Computed values

Q: What does r2SCAN+rVV10 give for P4/mbm Nb3B2(110) on P-4m2 InGaSb2(100) [zincblende (110)]?
A: The minimum distance across the interface d_min is 2.63 Å and the interfacial dipole is 0.50 eV.